{"compound": "hcp Ru(0001) / 3 atomic planes of N-terminated rock-salt TiN(111) / CsCl-type RuAl(110) junction", "system": "bottom-to-top order, 12:10:6 commensurate interface supercell (surface cells per layer), max. strain 3.8%, layer-to-layer twist of close-packed rows 27°, then 21°", "method": "r²SCAN", "remark": "an idealized interface", "TiN/RuAl interfacial spacing (RuAl on top) [Å]": 1.61, "minimum N-Al distance at the interface between the TiN and the upper RuAl [Å]": 1.88, "minimum N-Ru distance at the interface between the TiN and the upper RuAl [Å]": 1.95, "minimum Ti-Al distance at the interface between the TiN and the upper RuAl [Å]": 2.87, "minimum Ti-Ru distance at the interface between the TiN and the upper RuAl [Å]": 2.65}
{"compound": "Ag on the Si site at the (112)[1-10] symmetric tilt grain boundary in C11b MoSi2", "system": "solute on the Si site 2.8 Å away from the interface plane, boundary area of 0.82 nm² per solute atom", "method": "r²SCAN", "remark": "not checked against measurements", "segregation energy relative to a substitutional site in bulk MoSi2 (negative = favorable segregation) [eV]": -0.42}
{"compound": "a shorted capacitor of polar (Pca21) Hf0.5Zr0.5O2 (001) between Mo(110) electrodes", "system": "8 cation planes thick, ordered alloy, bcc Mo strained to fit the film, abrupt single-domain model, polarization counted from cubic fluorite, with 1/2 O removed and 1/2 N added for each outermost cation at its top interface, at the top electrode", "method": "TASK on r²SCAN+rVV10 geometries", "remark": "the same calculation in r2SCAN+rVV10 missed its lab check; includes any change in the interface's bonding", "electron barrier change ΔΦn upon polarization switching (away from the electrode minus toward it) [eV]": 0.17}
{"compound": "(100)-oriented HfF4 surface", "system": "reaction Hf* + 4 F* + 3 CF3COOH(g) → Hf vacancy + HfF(CF3COO)3(g) + 3 HF(g) at a top Hf atom (originally bonded to 6 F), A = 1.52 nm² per surface cell", "method": "ωB97M-V//r²SCAN+rVV10", "remark": "r2SCAN+rVV10 missed its lab check on which materials etch", "overall reaction energy per atom removed [eV]": 4.07}
{"compound": "single Ru atom adsorbed on clean GaAs(110)", "method": "rev-vdW-DF2", "remark": "the same calculation in r2SCAN+rVV10 missed its lab check on metal adatoms; it lies within the top layers, so is no ordinary adatom; functionals disagree on its spin", "adsorption energy relative to the free atom (negative = bound) [eV]": -4.699}
{"compound": "the gas-phase dissociative electron attachment e⁻ + Ru(CO)4(PF3) → Ru(CO)4⁻ + PF3", "method": "r²SCAN-D4//ωB97X-D3(BJ)", "remark": "not checked against measurements", "minimum energy thermochemically required for the reaction at 0 K [eV]": -0.62}
{"compound": "Zn–Ge pair (neutral atoms, isolated)", "system": "lowest state identified, atoms colliding head-on, vs. initial relative kinetic energy", "method": "scalar-relativistic Hartree-Fock", "remark": "not checked against measurements", "minimum approach distance at an energy of 1000 eV [Å]": 0.569, "minimum approach distance at an energy of 3000 eV [Å]": 0.3962}
{"compound": "bilayer α-In2Se3 (tetrahedral sides facing away from each other) sliding from AbBcA BaCcB to AbBcA CbAaC stacking", "system": "with +1% biaxial strain applied, stacking notation starts at the bottom, capitals mark anions", "method": "LDA", "remark": "not checked against measurements; a change to the β form may be easier than sliding", "interlayer slip barrier [meV per unit cell]": 27.11, "interlayer slip barrier per unit interface area [meV/Å^2]": 1.936}
{"compound": "Al_Ta in a stack of (001)-oriented m-HfO2 between (001)-oriented TaN electrodes", "system": "interface 1, first electrode layer from the oxide, 4 nitrogen and 1 oxygen neighbours, N = 7.5×10¹³ cm⁻²", "method": "GGA-PBEsol", "remark": "one site in one model", "QTAIM atomic charge of Al [e]": 2.41}
{"compound": "Au1 Sn1", "space_group": "P63/mmc", "system": "[0001](11-20) slip, interplanar spacing 2.18 Å at the slip plane", "method": "r²SCAN", "remark": "not checked against measurements", "γ_usf, relaxed parallel as well as perpendicular to the slip plane [mJ/m²]": 494, "position of the unstable stacking fault as a fraction of the slip vector (normal and lateral relaxation)": 0.44}
{"compound": "amorphous In-Ga oxide (In:Ga = 1:2)", "system": "O atom (bonded to 1 In and 2 Ga at 1.90 to 2.06 Å), defect-free, quenched sample 1", "method": "r²SCAN", "remark": "such values missed their lab check; a learned potential made the glass", "¹⁷O quadrupolar coupling constant C_Q [MHz]": 5.35, "EFG tensor asymmetry": 0.30}
{"compound": "wurtzite Al0.75Sc0.25N containing 50 at.% gallium relative to total cations", "system": "fully relaxed, single Ga24Sc12Al12N48 SQS", "method": "HSE", "static dielectric constant in the c-plane, strain-clamped": 9.66, "κ33 (static, fixed strain)": 11.92}